Calculated properties

We ran DFT-HSE06 on Ti2CoPd (space group P4/mmm) (remark: doubtful: it includes the strain energy of another functional's geometry) and found that its E_form is -0.32 eV per atom.

We ran DFT-HSE06 on Ga3AlN3Sb (space group Pm) (remark: doubtful: it includes the strain energy of another functional's geometry) and found that its E_form is -0.34 eV per atom.

We ran MS2 on strontium pyrotantalate (space group C2/m) (remark: doubtful: it includes the strain energy of another functional's geometry) and found that its E_form is -3.10 eV per atom.

We ran DFT-r2SCAN on Ti2Cu3Al (space group Cmmm) and found that its E_form is -0.18 eV per atom.

We ran DFT-r2SCAN on half-Heusler TiPtSn and found that its E_form is -0.94 eV per atom.

When HfTiTe4 (space group Imma) is calculated with r2SCAN+D3(BJ), the E_form is -0.87 eV per atom.

When Ba3Pd2Cd2 (space group Immm) is calculated with DFT-r2SCAN, the E_form is -0.46 eV per atom.

When TiS2Br2 (space group C2/m) is calculated with PET-OMAD-S+D3(BJ) (machine-learned potential), the E_form is -1.22 eV per atom.

We ran PET-OMat-S (machine-learned potential) on DyCu2Ga2 (space group I4/mmm) and found that its E_form is -0.41 eV per atom.

When TaIr3 (space group I4/mmm) is calculated with rev-vdW-DF2 (remark: doubtful: it includes the strain energy of another functional's geometry), the E_form is -0.63 eV per atom.

We ran DFT-HSE06 on Ge3Pb8C (space group P3m1) (remark: doubtful: it includes the strain energy of another functional's geometry) and found that its E_form is 0.55 eV per atom.

When Sr2Al2O5 (space group Immm) is calculated with DFT-r2SCAN, the E_form is -2.95 eV per atom.